Calculated properties

Crystal; Space group; Case; Functional; Remark; Result
Dy2O3; Ia-3; As on O's site, in the growth that favours it most, with chemical potentials relative to the elements of 0 eV for As and -3.94 eV for O; r2SCAN with HSE06 band edges; "the guest's 4f shell is frozen; not checked against measurements"; "E_f(q = +2, EF = E_VBM) -1.52 eV; E_f(q = +1, EF = E_VBM) 0.33 eV"
GaN(0001)-2×2, N adatom structure, H-covered; -; "reaction AlCl3(g) + H* → AlCl2* + HCl(g) (exchange with a surface group; the molecule's Cl atom bonds to the surface group's H atom, and the rest of the molecule stays on the surface) at a surface N adatom, 1.05 nm² surface cell"; HSE06-D3(BJ)//r2SCAN+rVV10; "not checked against measurements; a lower path may exist; no saddle was found"; Ea (relative to the adsorbed state) 3.85 eV
CF2C(O)CHC(CF3)O* → CF2C(O)CC(CF3)O* + H* on Al/Cu-terminated η2-CuAl(001) (axes b < c < a); -; -; harmonic transition-state theory on r2SCAN+rVV10//rev-vdW-DF2; the same calculation in rev-vdW-DF2 missed its lab check on barriers; "log10 of the forward rate coefficient in s⁻¹ at 200 °C -4.3; log10 of the forward rate coefficient in s⁻¹ at 300 °C -1.1; log10 of the forward rate coefficient in s⁻¹ at 400 °C 1.1; log10 of the reverse rate constant in s⁻¹ at 300 °C, per site at unit coverages 3.9"
Cu at the Σ5 (310)[001] symmetric tilt grain boundary in bcc W; -; substituting for W 2.1 Å from the boundary plane, one solute atom per 0.79 nm²; DFT-r2SCAN; this method missed its lab check; E_seg relative to a substitutional site in bulk W (negative if bound) -0.38 eV
oxygen interstitial (O_i) in amorphous In-Zn oxide with In:Zn = 5:1; -; where the defect of charge 0 is a peroxide species, each O coordinated to Zn and In, the first at 1.95 and 2.36 Å, the second at 2.12 and 2.15 Å, respectively; DD-PBE0; "a learned potential made the glass; not checked against measurements, and a related check on crystals missed; a single hole may be bound too weakly; one site in one model; includes a lasting rearrangement of the glass"; defect correlation energy U_eff -1.08 eV
Si dangling bond (backed by three Si) with added F near the interface of HfO2/SiO2 on Si(001); -; d = 0.6 Å into Si, interface 1: upper Si(001)/SiO2; HISS; "one site in one model; shallow levels aren't counted; a lower structure may be missing"; thermodynamically stable charge state across the entire band gap of Si 0.00 e
β-Si3N4 (0001) surface without adsorbates; -; intact adsorbed Hf(NEtMe)4, surface coverage 0.67 nm⁻²; r2SCAN on r2SCAN+rVV10 geometries; "the surface is metastable, as it has a lower form; partly dissociated, with a bond stretched by over 18%"; change in vacuum level on adsorption (after minus before) -1.40 eV
a-GaZnO (Ga:Zn = 1:2); -; "O atom (bonded to 1 Ga and 3 Zn; 3.27 Å from the defect) at an O vacancy holding two H (charge +2; as one H on metal and a hydroxyl; the missing O was bonded to 2 Ga and 1 Zn; nearest metals Ga at 1.9 Å, Ga at 1.9 Å, Ga at 2.9 Å, Zn at 3.0 Å and Zn at 3.3 Å)"; LAK on r2SCAN geometries; "such values missed their lab check; a learned potential made the glass"; ¹⁷O quadrupolar coupling constant C_Q 1.45 MHz